First-principles data

According to rev-vdW-DF2, the CHCCHCHC/Pt(111) adsorption system (remark: this method missed its lab check) has a formation energy relative to CH4(g) and H2(g) of 5.33 eV. According to r²SCAN with semicore states, an O atom (bonded to 3 In, 1 Ga and 1 Zn at 1.96 to 2.47 Å) in amorphous In-Ga-Zn oxide (In:Ga:Zn = 3:2:1) (defect-free, quenched sample 4) (remark: such values missed their lab check; a learned potential made the glass) has a nuclear quadrupole coupling constant C_Q of ¹⁷O of -2.44 MHz. At the r²SCAN+rVV10 level, the reaction S-S + HCl → S-Cl + H-S of one molecule with one S-S bond in a-GeS2 (at one 2.06 Å bond picked as typical, with the attacked S bonded to 1 S and 1 Ge, and the leaving S to 1 S and 1 Ge at an angle of 100° to the bond) (remark: this method missed its lab check on reaction energies; a learned potential made the glass; the molecule splits at another bond first) shows a net reaction energy E_rxn (reference: molecule in vacuum and empty glass matrix, negative values favorable) of 0.77 eV. According to PBE0-D3(BJ)//ωB97X-D3(BJ), the gas-phase dissociative ionization e⁻ + LaCl2(NEt2) → LaCl2⁺ + NEt2 + 2 e⁻ (remark: not checked against measurements) has an E_th (thermochemical, 0 K) of 9.54 eV. According to HSE06 hybrid DFT, potassium in an interstitial position (K_i) in trigonal LiNbO3 (remark: a lower state may be missing; the guest may have taken a host atom's site; a further charge may be stable; this method missed its lab check) has a highest stable charge state of 1 e and a minimum stable charge q_min of 0.00 e. At the DD-RSH-CAM level, interstitial Cr in Al7BN8 (Cm) (an ordered alloy) (remark: a lower state may be missing; this method missed its lab check) shows a highest stable charge state of 3 e and a minimum stable charge q_min of -3 e. At the r2SCAN meta-GGA level, diffusion of interstitial argon in TaN (P-62m) (on the way Ar takes a site of N and pushes that atom out, at the highest saddle for diffusion in three dimensions, Ar next to 4 Ta and 6 N, host N displaced off the lattice sites) shows a minimum Ar-Ta distance of 2.27 Å, a minimum Ar-N distance of 2.37 Å, a distance from Ar to the nearest occupied ideal Ta lattice site of 1.78 Å and a shortest Ar–V_N distance of 2.2 Å. According to optB88-vdW//rev-vdW-DF2, the reaction Al(CH3)2F* → Al(CH3)2* + F* on Al-terminated Ni2Al3(10-11) (remark: this method puts whole depositions too far uphill) has a reaction energy E_rxn, non-interacting separate adsorbates of 0.24 eV. According to r2SCAN meta-GGA, a hydroxyl's H at interstitial H (charge +1) in non-crystalline In–Ga–Zn oxide with [In]:[Ga]:[Zn] = 1:2:1 (remark: such values missed their lab check, which had only other elements; a learned potential made the glass; some sites include a lasting rearrangement of the glass) has a mean magnitude of the ²H quadrupolar coupling constant C_Q over 32 sites of 0.244 MHz, a lower end of the range of ²H C_Q magnitudes at 32 sites of 0.159 MHz, a ²H nuclear quadrupole coupling constant C_Q (absolute value, maximum over 32 sites) of 0.310 MHz, a ²H NQCC (C_Q) magnitude scatter (1σ, N = 32 sites) of 0.042 MHz, a mean ²H abs(C_Q), 8 sites whose O is bonded to 2 Ga of 0.245 MHz and a ²H quadrupole coupling e²qQ/h (C_Q), average magnitude over the 5 sites with the H-bearing O bonded to 1 Ga and 1 Zn of 0.241 MHz. According to r2SCAN meta-GGA, Pd migration by the vacancy mechanism in Nb2N (P-31m) (on Nb's site, paired with a vacancy of Nb) has a q_Bader(Pd) at the transition state of -0.41 e, a local magnetic moment on Pd in the transition state of 0 Bohr magnetons, a defect relaxation volume in the saddle-point configuration of -2.9 Å³, a closest Pd-N contact in the saddle-point configuration of 2.13 Å and a closest Pd-Nb contact in the saddle-point configuration of 2.74 Å. According to r2SCAN meta-GGA, Si (P63/mmc) (hexagonal-diamond structure, in tension along [10-10], other stresses relaxed) has a Young's modulus E in the linear elastic regime of 183 GPa. At the HISS level, interstitial O in amorphous In-Ga-O with an In/Ga atomic ratio of 3/1 (mean over sites) (remark: a learned potential made the glass; not checked against measurements; it may sooner change its charge at some sites; a lower hop is often missed) shows a lowest single-hop barrier (charge -2, the spare oxide ion moves on) of 1.02 eV. At the rev-vdW-DF2 on r²SCAN+rVV10 geometries level, the reaction Ge-Se + NH3 → Ge-NH2 + H-Se of one molecule with one Ge-Se bond in a-GeSe (at one 2.5 Å bond picked for a low transition state, with the attacked Ge bonded to 2 Se, and the leaving Se to 2 Ge at an angle of 93° to the bond) (remark: barely checked against measurements; a learned potential made the glass; probably about 0.2 eV too low, to judge by coupled cluster on molecules; the attacked bond doesn't fully break) shows an E_TS (vs. free gas + empty glass) of 1.42 eV and an activation barrier ΔE‡ referenced to the molecule's most stable precursor state at the bond of 1.73 eV. According to r²SCAN+rVV10 + harmonic transition-state theory on rescaled r²SCAN geometries and vibrations, diffusion of interstitial sulfur in MoN (Pnma) (at rest S takes a site of N and pushes that atom out, in the fastest direction, along [010]) (remark: not checked against measurements; the small cell strains the interstitial, raising its energy; the barrier along one axis is at rougher settings; a lower path may have been missed; most of the impurity would be trapped at vacancies, so a measured diffusivity would be lower) has a common logarithm of the diffusion constant in m² s⁻¹ at 100 °C of -68.1, a common logarithm of the diffusion constant in m² s⁻¹ at 400 °C of -40.9, a common logarithm of the diffusion constant in m² s⁻¹ at 800 °C of -28.3, an effective activation energy of diffusivity, −k_B d(ln D)/d(1/T), at 400 °C of 4.51 eV and a log₁₀ of the diffusivity prefactor in m²/s at 400 °C of -7.1. According to r2SCAN meta-GGA, the titanium-lithium pair (Ti_Hf–Li_i) in monoclinic HfO2 (P2_1/c) (net spin 0 μB at charge +1 and 1 μB at charge 0) (remark: the host also self-traps holes; such values missed their lab check) has a luminescence band width at 0 K for capture of a hole by the defect with charge 0 of 0.51 eV. According to r²SCAN-D4/SMD//B3LYP-D4, Ti–O bond cleavage in Ti(OH)3-OTi(OH)3 (a cluster model of TiO2) by HF in aqueous solution (1 further explicit water, etchant at 1 mol/L, an alternative to the lowest path found, a path on which the metal first binds the new group) (remark: this method missed its lab check; the metal has fewer neighbors than in many solids, so may react far more easily than its film; the metal may hold too few waters; ωB97M-V's barriers on metals are below measured ones; forms with a further bridge, which can be much lower, were left out) has a Gibbs free energy barrier at 25 °C (largest rise from the reactants or any preceding minimum) of 47.4 kJ/mol. At the HSE06 hybrid DFT level, the carbon-vacancy pair (C_As–Va_Ga) in zinc-blende GaAs (net spin 0 μB at charge 0 and 1 μB at charge -1, in a metastable form at charge -1) (remark: the same atoms are lower as another defect; the pair isn't bound at some charges) shows a (−1/0) acceptor level above the valence band of 1.13 eV and a (−1/0) acceptor level below the conduction band of 0.22 eV. According to r²SCAN-D4/SMD//B3LYP-D4, Zr–O bond cleavage in Zr(OH)F2-OZr(OH)3 (a cluster model of ZrO2) by HCl in aqueous solution (3 further explicit waters, etchant at 1 mol/L, its parts already together, a path on which the metal first binds the new group) (remark: this method missed its lab check; the metal has fewer neighbors than in many solids, so may react far more easily than its film; the metal may hold too few waters; ωB97M-V's barriers on metals are below measured ones; forms with a further bridge, which can be much lower, were left out) has a Gibbs free energy barrier at 25 °C (largest rise from the reactants or any preceding minimum) of 48.1 kJ/mol and a log10 of the Eyring rate constant per bond (s⁻¹) at 25 °C and 1 M preassociated etchant of 4.4. According to optB88-vdW//rev-vdW-DF2, CH3OH* dissociation into CH3* and OH* on O-precovered Rh(111) (11.9 O/nm²) (1.01 nm² cell) (remark: not checked against measurements) has a reaction energy E_rxn, non-interacting separate adsorbates of 1.03 eV. According to r²SCAN ΔSCF on r²SCAN+rVV10 geometries, an F atom (bonded to Al of the surface) of reacted BF3 (split into BF2 (on Al and N) and F (on Al)) on bare AlN(10-10) (coverage 1.08 per nm²) (remark: its lab check passed, but had no case like this; other products may be lower) has a F 1s core-level binding energy (CLBE, from the surface's pre-adsorption vacuum level, aligned to one measured peak) of 689.23 eV. According to ωB97M-V/C-PCM//B3LYP-D4, Si-C scission of SiF3-C6H5 by OH⁻ in water, modelling a low-k film before or after plasma exposure (3 further explicit waters, etchant at 1 mol/L, associative path) (remark: this method missed its lab check; no saddle was found, so a constrained structure stands in for it) has a ΔG at 25 °C from the separated reactants to the first transition state (Si–O bond formation with hydrogen transfer) of 41.0 kJ/mol. According to RPBE, H at the Σ3 (111)[1-10] symmetric tilt grain boundary in bcc Ta (one solute atom per 0.76 nm²) (remark: only its sign in r2SCAN was checked against measurements) has a Rice-Wang ΔW_sep per solute, most favorable free-surface site on either side of the fracture (< 0 embrittling) of -0.42 eV. At the r²SCAN on HSE06 geometries level, the hafnium-phosphorus pair (Hf_Si–P_Si) in quartz (SiO2) (P3_221) (charge 0, spin 1/2, about C1 symmetry, nucleus: Si with 4 O at 1.61 to 1.62 Å, 3.04 Å from the atom with the most spin) (remark: this charge is never the stable one; the isotropic part lacks core polarization) shows a ²⁹Si Fermi contact term of -36.3 MHz and an anisotropic ²⁹Si hyperfine constant b (A∥ = a + 2b) of -3.21 MHz. At the ωB97M-V//ωB97X-D3(BJ) level, gaseous Y(NHMe)3 (name: tris(methylamido)yttrium) shows an Y 5s character of the excess-electron orbital in the relaxed anion of 41 %, an Y 4d character of the excess-electron orbital in the relaxed anion of 16 %, an excess-electron orbital weight outside the occupied free-atom shells (relaxed anion) of 38 % and a r_rms (added-electron orbital, anion at its optimized geometry) of 3.0 Å.